Simulation summary

We ran PET-OMAD-S+D3(BJ) (machine-learned potential) on GaAs3Sb4Se4Te8 [#6] and found that its lowest ω_opt(Γ) (< 0 if imaginary) is 31.23 cm⁻¹.